DFT results

PBEsol ΔSCF on HSE06 geometries predicts that an N atom (bonded to 3 Si at 1.67 to 1.75 Å; bonded to the added Si; 6.4 Å into the amorphous Si3N4 from the other interface) at interstitial Si (charge +2; 6.8 Å into the amorphous Si3N4 from the interface) in a stack of SiO2 on Si3N4 (remark: atoms' shifts narrowly missed their lab check; one small model of the interface; includes a wider rearrangement of the stack; a bond of the stack has broken) has a final-state (screening) contribution to the N 1s binding energy shift relative to the same atom in the defect-free structure of -0.35 eV.
r²SCAN ΔSCF on r²SCAN+rVV10 geometries gives an N atom (bonded to 2 H and C, and to Al of the surface; donating 2 H bonds to F) of intact adsorbed aniline on F-covered AlN(0001) (3 F per 4 topmost Al) (adsorbate coverage of 1.00 per nm²) (remark: its lab check passed, but had no case like this; the slab has an unscreened polarization field; a bond of the surface opens) a screening component of the substrate-referenced nitrogen 1s binding-energy shift of 1.09 eV.